compound  symmetry  case  functional  remark  result
4H-carborundum  -  potassium substituting for carbon, 4H polytype, hexagonal (h) C site, charge +1, 2 unpaired electrons, no free-carrier scattering, 1e20 defects/cm³  HSE06 (partly with r2SCAN force constants) + T-matrix and Boltzmann transport  the same calculation in r2SCAN missed its lab check on dopants that give free carriers; leaves out scattering by the defect's spin or reorientation; from a small supercell, whose images affect the defect strongly  mean rate of pure mass-difference scattering of phonons by defects at 2 THz 0.070 ns⁻¹; mean rate of pure mass-difference scattering of phonons by defects at 3 THz 0.39 ns⁻¹; mean rate of pure mass-difference scattering of phonons by defects at 4 THz 1.4 ns⁻¹; mean rate of pure mass-difference scattering of phonons by defects at 6 THz 12 ns⁻¹; mean rate of pure mass-difference scattering of phonons by defects at 8 THz 65 ns⁻¹; mean rate of pure mass-difference scattering of phonons by defects at 12 THz 28 ns⁻¹
hydrolysis of the Si–O bond in the SiO2 cluster model SiF3-OSiH3 by H2O in aqueous solution  -  1 further explicit water, in pure water, associative path  ωB97M-V/C-PCM//B3LYP-D4  this method missed its lab check; the change with temperature is unreliable  common logarithm of the transition-state theory (TST) rate per bond per second in pure water at 80 °C 2.3; common logarithm of the transition-state theory (TST) rate per bond per second in pure water at 160 °C 2.8
a-GaZnO (Ga:Zn = 2:1)  -  O atom (bonded to 3 Ga; 2.82 Å from the defect) at an O vacancy (charge +2; the missing O was bonded to 2 Ga and 1 Zn; nearest metals Ga at 2.0 Å, Ga at 2.4 Å, Zn at 2.9 Å, Ga at 3.0 Å and Zn at 3.7 Å)  r2SCAN  not checked against measurements; a learned potential made the glass; includes a lasting rearrangement of the glass; without the cell's charged background, about 0.2 eV higher per unit of positive charge; with the core hole its sign may differ  initial-state ΔBE(O 1s) vs. the O mean in the defect-free film 0.99 eV; change in the atom's initial-state O 1s binding energy on introducing the defect 0.62 eV
CuAu-I ordered In0.5Ga0.5As  P-4m2  cadmium substituting for gallium, In and Ga in alternate (001) planes (the real alloy is mostly random), charge -1, atom: Ga with 4 As at 2.42 to 2.49 Å, 4.2 Å from the defect  HSE06 ΔSCF on r2SCAN geometries  such values missed their lab check, which had only other elements; one k-point can split like atoms by about 0.3 eV  Ga 2p core-level binding energy shift from the defect-free crystal -0.28 eV
OH/H-terminated Si(100)-(2×1) (one of each per dimer, all OH on the same side of the dimer row)  -  band of the bend of SiH bonded to three Si (2 modes per cell) at the reacting site before the step O-H* + O-HfCl3* → (O)2HfCl2* + HCl (earlier: HfCl4 binds at O-H and loses Cl as HCl), 1.2 nm² cell  rev-vdW-DF2  not checked against measurements  IR intensity per cell with the field normal to the surface 1.2 km/mol
substitutional Li on the Ir site in amorphous Ir45Ta55  -  mean over sites  r2SCAN  not checked against measurements; a learned potential made the glass; only 2 sites gave a value; sites were chosen for an easy hop of the host's atom  solute–vacancy binding energy for an adjacent Ir vacancy (positive = attraction) -0.25 eV
C-type yttrium sesquioxide  -  tin substituting for yttrium, charge 0, spin 1/2, on the Y site with 6 O at a mean 2.28 Å, about S6 symmetry, nucleus: Y with 6 O at 2.25 to 2.33 Å, 3.51 Å from the atom with the most spin, mean of 6 alike  HSE06  this charge is never the stable one  Voronoi spin population of the atom 0.007 electrons; s contribution to the site's PAW-sphere spin magnetisation 0.001 electrons; integrated d spin density inside the atomic PAW sphere 0.006 electrons
gas-phase oxidative addition Rh(hfac)(CO) + N2H4 → Rh(hfac)(NH2)2(CO)  -  hfac: hexafluoroacetylacetonate  PW6B95-D3(BJ)//ωB97X-D3(BJ)  the same calculation in ωB97M-V missed its lab check on activation energies; spin-contaminated  298 K activation enthalpy for the singlet channel measured from the separated-reactant asymptote 24.3 kJ/mol
4H-SiC (P63mc) with Mn on 1.56% of the Si sites (7.6×10²⁰ cm⁻³)  -  periodic array of neutral dopants, site beside 4 C (quasi-cubic), at the undoped r2SCAN lattice, site symmetry 3m, no spin-orbit coupling  HSE06 on r2SCAN geometries  not checked against measurements; another form is close in energy, and other methods may prefer it  total moment μ_tot per dopant 3 μ_B; Mn magnetic moment 3.32 μ_B; magnetic moment on the ligands of Mn -0.39 μ_B
ZrO2, tetragonal, S.G. P42/nmc, cation sites 6.25% Ba and 12.5% Nb  -  stress-free, one quasi-random Zr26Nb4Ba2O64 cell  r2SCAN+rVV10  this method missed its lab check; the tetragonal cell is distorted, and is tetragonal only on average  energy relative to the polar orthorhombic Pca2_1 phase -2.2 meV per formula unit
Ru  P63/mmc  cleavage through a sheet of Mo on Ru sites in the (0001) plane, 3.95 Mo per nm² or 1 per 4 primitive cells of the plane, neutral cell, cut between atomic planes 2.13 Å apart  PBEsol on rescaled r2SCAN geometries  not checked against measurements  relaxed cleavage energy (sum over both faces) 6.14 J/m^2
SiH2CH3 adsorbed on Ru/Si-terminated CsCl-type RuSi(110) precovered with 2.1 tmm per nm²  -  0.97 nm² cell, tmm: trimethylenemethane  rev-vdW-DF2  -  d(Si_ads–Ru_surf), shortest 2.40 angstrom; minimum Si-Si bond length between adsorbate and surface 2.85 angstrom; d(H_ads–Ru_surf), shortest 1.72 angstrom; max. C-H bond length (adsorbate) 1.10 angstrom; C-Si bond length of the adsorbed species 1.89 angstrom; max. Si-H bond length (adsorbate) 1.76 angstrom
a-HfO2 (6.7 F/nm²)  -  surface Hf atom (bonded to 4 O and 2 F, and to Cl of the adsorbate; 3.2 Å below the adsorbate-free surface's top heavy atom) beside intact adsorbed HfCl4, coverage 0.84 per nm²  PBEsol ΔSCF on r2SCAN+rVV10 geometries  its lab check passed, but had no case like this; one small patch, and a learned potential made the glass; the surface is metastable, as it has a lower form; a bond of the surface opens; less sure for a transition metal in a compound  Hf 4f7/2 relative binding energy (substrate line set to zero) 0.73 eV
diffusion of the pair of substitutional S and a vacancy on Ir sites along the Σ5 (310)[001] symmetric tilt grain boundary in CsCl-type IrAl  -  -  PBEsol  not checked against measurements; a path might leave an antisite behind; a lower path may exist  energy barrier to migration along [1-30] 5.10 eV; lowest activation energy for migration along the boundary minus that in the bulk -2.00 eV; migration barrier in the easiest direction minus the bulk's, plus the segregation energy -3.29 eV
monoclinic zirconium(IV) oxide  -  gadolinium substituting for zirconium  r2SCAN with HSE06 band edges  the host's gap may be too narrow; the carriers probably lie mostly on the host's atoms; this method missed its lab check; 4f levels left out  transition level ε(+1/−1) measured from the VBM 0.79 eV; transition level ε(+1/−1) measured down from the CBM 4.42 eV
Cu (copper)  Fm-3m  complex of two tungsten atoms replacing two copper atoms, 108-site supercell, 3.64 Å apart, on lattice sites 3.57 Å apart, sharing 4 host neighbours  r2SCAN  -  relaxation volume difference ΔΩ_rel (pair minus sum of isolated defects) 0.1 Å³; maximum host-atom displacement 0.05 angstrom; QTAIM atomic charge q(W) 0.58 e; minimum W-Cu distance 2.55 angstrom; distance of the tungsten atom from its nominal lattice position 0.03 angstrom
β-Si3N4(0001) functionalized with 6.0 NH2 and 6.0 NH per square nanometer  -  reaction N-Ti(NMe2)3* + N2H4 → N-Ti(NMe2)2(NHNH2)* + HNMe2 (co-reactant's ligand exchange; following N-H* + Ti(NMe2)4 → N-Ti(NMe2)3* + HNMe2; the grafted Ti is bonded to one NH of the surface), 1.50 nm² cell  rev-vdW-DF2//r2SCAN+rVV10  not checked against measurements  energy of adsorption of the unreacted species (exothermic taken as negative) -0.60 eV; final-state energy with the by-product desorbed, referenced to the isolated reactants -0.06 eV; energy of reaction ΔE_r at the most favourable site studied (reactants and products both separated) -0.36 eV; E(adsorbed products before desorption) − E(separated reactants) 0.05 eV; ΔE for desorption of the volatile product -0.11 eV
ordered Hf0.5Zr0.5O2  Pc  carbon–silicon defect pair (C(O)–Si(Hf)), polar orthorhombic phase, Hf and Zr in alternate (001) planes, charge -1, spin 1/2, on the O site with 2 Hf and 2 Zr at a mean 2.19 Å, about C1 symmetry, nucleus: Zr with 6 O at 2.04 to 2.28 Å and 1 C at 2.33 Å, 2.33 Å from the atom with the most spin  PBEsol on HSE06 geometries  this charge is never the stable one; the isotropic part is numerically unsure by about 3 MHz; the isotropic part lacks core polarization  ⁹¹Zr Fermi contact term A_iso -25.4 MHz
a-InZnO (In:Zn = 1:3)  -  Zn atom (bonded to 4 O; 3.10 Å from the defect) at interstitial H (charge -1; as H on metal; nearest metals Zn at 1.6 Å, In at 1.9 Å, Zn at 2.4 Å, Zn at 3.1 Å and Zn at 3.4 Å)  r2SCAN  not checked against measurements; a learned potential made the glass; usually not the lowest form at this charge; without the cell's charged background, about 0.2 eV higher per unit of positive charge; with the core hole its sign may differ  initial-state ΔBE(Zn 1s) vs. the Zn mean in the defect-free film -0.16 eV; change in the atom's initial-state Zn 1s binding energy on introducing the defect 0.04 eV
HfN  Fm-3m  free-standing 2.93 nm thick (100) film, 13 atomic layers, 300 K, current along [011]  PBEsol on rescaled r2SCAN geometries  not checked against measurements  ballistic conductance per unit width at E − E_F = -0.2 eV 36.7 G₀/nm; ballistic conductance per unit width at E − E_F = -0.1 eV 38.4 G₀/nm; ballistic conductance per unit width at E − E_F = +0.1 eV 39.6 G₀/nm; ballistic conductance per unit width at E − E_F = +0.2 eV 40.6 G₀/nm
amorphous In-Ga-Zn oxide (In:Ga:Zn = 10:1:1)  -  H atom (of a hydroxyl; nearest O at 0.996 and 1.51 Å; its O has Zn at 1.93 Å (which has 5 O), In at 2.08 Å (6 O)) at interstitial H (charge +1; as a hydroxyl; nearest metals In at 2.6 Å, In at 2.6 Å, Zn at 2.7 Å, In at 2.8 Å and In at 3.3 Å)  r2SCAN  such values missed their lab check, which had only other elements; a learned potential made the glass  nuclear quadrupole coupling constant C_Q of ²H 0.192 MHz; electric field gradient asymmetry parameter 0.08
PtAl2 (platinum dialuminide)  Fm-3m  vacancy-mediated hafnium diffusion, on Al's site, paired with a vacancy of Al, rich limits set by the pure elements or spontaneous vacancies, ignoring other compounds  optB86b-vdW on r2SCAN geometries  the same calculation in r2SCAN missed its lab check; diffusion in real samples may be far faster  activation energy for diffusion including vacancy formation in the platinum-rich limit 1.81 eV; activation energy for diffusion including vacancy formation in the aluminum-rich limit 3.14 eV
transition state of the gas-phase silylation Rh(Me-amd)(CO)2 + SiH4 → Rh(SiH3)(CO)2 + HMe-amd  -  singlet path; HMe-amd: N,N'-dimethylacetamidine, Me-amd: N,N'-dimethylacetamidinate  ωB97X-D3(BJ)  -  breaking Rh–N bond length 2.05 angstrom; order of the breaking rhodium-nitrogen bond from Mayer analysis 0.52; breaking H–Si bond length 1.92 angstrom; order of the breaking hydrogen-silicon bond from Mayer analysis 0.27; Rh-Si distance (forming bond) 2.35 angstrom; forming-bond Rh-Si Mayer BO 0.85
wurtzite ZnO with Li on 4.17% of the cation sites and Al on 4.17% of the cation sites  -  stress-free, one quasi-random Zn44Li2Al2O48 cell, uniform polarization reversal through the layered hexagonal structure  LDA  the same calculation in r2SCAN+rVV10 missed its lab check; real films switch at far lower fields  intrinsic coercive field for forward switching, from the steepest slope of the energy path 19.4 MV/cm; intrinsic coercive field for backward switching, from the steepest slope of the energy path 18.9 MV/cm
β-gallium sesquioxide  -  vanadium substituting for gallium, on the Ga site with 6 O neighbours at a mean 2.00 Å, net spin 0 μB at charge +2 and 1 μB at charge +1, in a metastable form at charge +2  DD-r2SCAN  such barriers missed their lab check, and real ones can be far lower  Marcus electron-capture barrier, q = +2 1.66 eV
a-InZnO (In:Zn = 5:1)  -  Zn atom (bonded to 4 O; 3.17 Å from the defect) at an O vacancy (charge +2; the missing O was bonded to 4 In; nearest metals In at 2.0 Å, In at 2.5 Å, In at 2.9 Å, In at 3.0 Å and Zn at 3.2 Å)  r2SCAN  not checked against measurements; a learned potential made the glass; includes a lasting rearrangement of the glass; without the cell's charged background, about 0.2 eV higher per unit of positive charge; with the core hole its sign may differ  initial-state ΔBE(Zn 1s) vs. the Zn mean in the defect-free film -0.10 eV; change in the atom's initial-state Zn 1s binding energy on introducing the defect -0.20 eV
interstitial H near the interfaces of the ZrO2/SiO2/Si(001) structure  -  0.3 Å into the amorphous SiO2 from interface 4, the lower (001) face of Si against SiO2, bonded to 1 O at charge +1, bonded to 1 Si at charge -1, Fermi level at the VBM of Si, against H2 molecules  HSE06  one site in one model; its depth differs with its charge; not checked against measurements  defect formation energy in charge state +1 0.29 eV; defect formation energy in charge state -1 1.33 eV
surface-hydroxylated α-Al2O3(0001) with bridge-bonded OH at an areal density of 15.3 nm⁻²  -  band of the bend of OH bonded to two Al (mixed with the Mo-F stretch of F bonded to Mo; the 4th highest in wavenumber of 4 such; one mode per cell) at the reacting site after the step O-H* + MoF6 → O-MoF5* + HF, 1.4 nm² cell  r2SCAN+rVV10  the product may have lower forms; less sure, as it couples to atoms that were held  relative weight of the specified vibration in the band 55 %
bixbyite diindium trioxide  Ia-3  magnesium–nitrogen defect pair (Mg(In)–N(O)), in its lowest form at each charge  DD-r2SCAN  not checked against measurements  transition level ε(+2/+1) measured from the VBM 2.39 eV; dε(+2/+1)/dP, referenced to the VBM -28 meV/GPa; ∂(E_CBM − ε(+2/+1))/∂P 64 meV/GPa
HfO2 + 6.25 at.% Y + 3.12 at.% Mo (cation basis), orthorhombic Pbca, antipolar  -  stress-free, one quasi-random Hf29Y2MoO64 cell  LDA  not checked against measurements  energy relative to the polar orthorhombic Pca2_1 phase -18.3 meV per formula unit
amorphous In-Ga-Zn oxide (In:Ga:Zn = 1:4:1)  -  O atom (bonded to 1 In and 2 Ga; to 1 In, 2 Ga and 1 Zn without the defect; 2.90 Å from the defect) at an O vacancy holding two H (charge 0; as two H on metals; the missing O was bonded to 2 Ga and 1 Zn; nearest metals Ga at 1.8 Å, Ga at 2.4 Å, Zn at 2.6 Å, Ga at 3.0 Å and Ga at 3.6 Å)  LAK on r2SCAN geometries  such values missed their lab check; a learned potential made the glass; includes a lasting rearrangement of the glass  nuclear quadrupole coupling constant C_Q of ¹⁷O -4.12 MHz
transition state of the gas-phase ligand exchange Ru(acac)2(CO)2 + Al(CH3)2Cl → Ru(acac)Cl(CO)2 + Al(acac)(CH3)2  -  singlet path, step 2 of 2; acac: acetylacetonate  ωB97X-D3(BJ)  -  separation of the aluminum and oxygen atoms between which the reaction forms a bond 1.89 angstrom; Al-O Mayer bond order (bond formed by the reaction) 0.81